Computed values

According to DFT (r2SCAN), an O atom (bonded to 2 Ga and 1 Zn; 2.49 Å from the defect) at an O vacancy (charge 0; the missing O was bonded to 2 Ga and 2 Zn; nearest metals Ga at 1.4 Å, Zn at 1.6 Å, Zn at 2.3 Å, Ga at 2.4 Å and Zn at 3.5 Å) in amorphous InGaZnO4 (remark: such values missed their lab check; a learned potential made the glass) has a ¹⁷O NMR quadrupolar coupling parameter C_Q of 4.56 MHz and an EFG asymmetry parameter η of 0.61.

At the LAK on r2SCAN geometries level, an O atom (bonded to 3 In and 1 Ga; 3.08 Å from the defect) at an O vacancy holding one H (charge -1; as H on metal; the missing O was bonded to 2 In and 2 Zn; nearest metals In at 2.1 Å, Zn at 2.2 Å, Zn at 2.3 Å, In at 2.4 Å and In at 2.8 Å) in amorphous In-Ga-Zn oxide (In:Ga:Zn = 4:2:3) (remark: such values missed their lab check; a learned potential made the glass; it may ionize in a larger cell; metals trap two of the electrons, and in HSE06 such forms are almost never as stable as charge +1; the sign means little, as η is near 1) shows a ¹⁷O NMR quadrupolar coupling parameter C_Q of -2.71 MHz.

At the LAK on r2SCAN geometries level, an O atom (bonded to 2 In and 2 Zn; 2.85 Å from the defect) at interstitial H (charge -1; as H on metal; nearest metals Ga at 1.6 Å, Zn at 2.1 Å, In at 3.1 Å, Zn at 3.2 Å and In at 3.3 Å) in a-In–Ga–Zn–O with cation ratio In:Ga:Zn = 3:1:2 (remark: such values missed their lab check; a learned potential made the glass; usually not the lowest form at this charge; includes a lasting rearrangement of the glass) shows a ¹⁷O NMR quadrupolar coupling parameter C_Q of -2.04 MHz.